DFT results

Ba2MgRh (space group R3m, #160)
functional: r2SCAN+rVV10
imaginary part of the dielectric constant due to interband transitions at 3 eV: 8.6
imaginary part of the dielectric constant due to interband transitions at 5 eV: 2.5